Computed values

- orthorhombic Mg4CdSSe4 [Imm2, no. 44]: PBEsol+D3(BJ) hole eff. mass (directional harmonic avg.) 0.449 m_0
- TiSe2 [R3m]: r²SCAN density of electronic states g(E) within roughly 0.2 eV on either side of the Fermi level 0.505 states/eV per atom, avg. Fermi velocity vF 1.374 10⁵ m/s
- tetragonal AlB3N4 [P-4m2, no. 115], at 3 GPa: r²SCAN computed minimum vertical band gap 4.039 eV
- Ti5Ni3 [P4/mmm], on the lattice of Ti5Ir3: r²SCAN+rVV10 density of electronic states g(E) within roughly 0.2 eV on either side of the Fermi level 1.009 states/eV per atom